Simulation summary

formula & space group & system & functional & remark & ²⁵Mg nuclear quadrupole coupling constant [MHz] & spin density integrated over the atom's Voronoi cell [electrons] \\
\hline
magnesia & - & Li replacing Mg, charge 0, spin 1/2, about C4v symmetry, nucleus: Mg with 6 O at 2.06 to 2.14 Å, 2.14 Å from the atom with the most spin, mean of 4 alike & DD-PBE0 on HSE06 geometries & HSE06, which gave the structure, may spread the hole too far & 3.61 & -0.006 \\
wurtzite AlN & P63mc & C on N's site next to Mg on Al's site, charge -1, spin 1/2, about C3v symmetry, nucleus: Mg with 3 N at 2.01 to 2.02 Å and 1 C at 2.16 Å, part of the defect, 2.16 Å from the atom with the most spin & r2SCAN on HSE06 geometries & - & 14.0 & 0.080 \\